r2SCAN+rVV10 with HSE06 band edges run on SrSiO₃ (111̄) [C2/c]/CdAs₂ (110) [I4₁22] junction finished: Ev(SrSiO₃) - Ev(CdAs₂) = -3.89 eV, Ec(SrSiO₃) - Ec(CdAs₂) = 1.66 eV
r2SCAN+rVV10 with HSE06 band edges run on BaSb₂O₆ (101̄2) [P3̄1m]/KF (100) [Fm3̄m] junction finished: Ev(BaSb₂O₆) - Ev(KF) = 1.41 eV, Ec(BaSb₂O₆) - Ec(KF) = -2.12 eV
r2SCAN+rVV10 run on Ca₂Nb₂O₇ (110) [Fd3̄m] with a Ti₃AlN (110) [Pm3̄m] overlayer (remark: this method failed a lab check: work of separation) finished: interface separation energy = 2.44 J m⁻²
r2SCAN+rVV10 with HSE06 band edges run on Rb₂PtCl₆ (100) [Fm3̄m] covered by TiN (100) [Fm3̄m] (remark: this method failed a lab check: a barrier's change between two metals on one substrate) finished: Schottky barrier to the conduction band = 0.673 eV, Schottky barrier to the valence band = 2.34 eV
r2SCAN+rVV10 with HSE06 band edges run on Fm-3m Au(100) on P-43m Cu3TaTe4(110), fit 4 (remark: this method failed a lab check: a barrier's change between two metals on one substrate) finished: Schottky barrier to the conduction band = 0.971 eV, Schottky barrier to the valence band = 0.662 eV
r2SCAN+rVV10 run on CuPd (110) on N-terminated TaN (101̄2) (tungsten carbide type) finished: work of interfacial separation per unit area = 2.10 J m⁻², metal–substrate work of adhesion Wa (not exceeding 2σ_metal) = 2.10 J m⁻², Young contact angle θY = 85.6 °, interfacial spacing d = 1.71 Å
r2SCAN+rVV10 run on Pm-3m HfIr3(110) on Fd-3m La2Hf2O7(110) finished: shortest interatomic distance across the interface = 2.01 Å, interfacial dipole = 1.11 eV
r2SCAN+rVV10 run on LaSe (100) [Fm3̄m] with a Co₂MnSn (100) [Fm3̄m] overlayer finished: interface separation energy = 2.31 J m⁻², shortest interatomic distance across the interface = 2.13 Å, contact potential difference Φ(Co₂MnSn) − Φ(LaSe) = 1.93 eV
r2SCAN+rVV10 run on CuSbS₂ (001) [Pnma] with a TlBiS₂ (011̄2) [R3̄m] overlayer finished: interface separation energy = 0.413 J m⁻², shortest interatomic distance across the interface = 2.29 Å, interfacial dipole = -0.310 eV
r2SCAN+rVV10 run on Rb₂PtS₂ (011) [Immm] with a NaCl (100) [Fm3̄m] overlayer, lattice match 3 finished: interface separation energy = 0.262 J m⁻², shortest interatomic distance across the interface = 3.04 Å, interfacial dipole = 0.487 eV
r2SCAN with HSE06 band edges run on Pt₂Ge on top of BAs (001) (remark: this method failed a lab check: a barrier's change between two contacts on one III–V crystal; this method failed a lab check: a barrier's change between two nitrides or other such compounds on Si or Ge) finished: Schottky barrier to the conduction band = 1.32 eV, Schottky barrier to the valence band = 0.439 eV
DFT-r2SCAN run on Ni₃Ta deposited on amorphous SiO₂ (remark: a learned potential made the glass) finished: effective work function (EWF) = 4.32 eV, electrode work function (WF) after interface cleavage = 4.47 eV, unrelaxed W_sep = 0.911 J m⁻²
DFT-r2SCAN run on Bi deposited on amorphous ZrO₂ (remark: a learned potential made the glass) finished: electrode work function (WF) after interface cleavage = 4.06 eV, unrelaxed W_sep = 0.198 J m⁻²
DFT-r2SCAN run on Mg₂TaN₃ (Cmc2₁, #36) finished: density ρ = 5.70 g/cm^3, formation energy ΔEcp relative to the most competing phases = 53 meV/atom, cohesive energy (E_coh) = 5.56 eV/atom
r2SCAN+rVV10 run on MoTe₂ (0001) [P6₃/mmc] with a K₂Se (111) [Fm3̄m] overlayer finished: interface separation energy = 0.230 J m⁻², shortest interatomic distance across the interface = 3.43 Å, interfacial dipole = -0.956 eV
r2SCAN+rVV10 with HSE06 band edges run on I4/mmm MoSi2(001) on P63/mmc MoTe2(0001) (remark: this method failed a lab check: a barrier's change between two metals on one substrate) finished: Schottky barrier to the conduction band = 0.305 eV, Schottky barrier to the valence band = 0.903 eV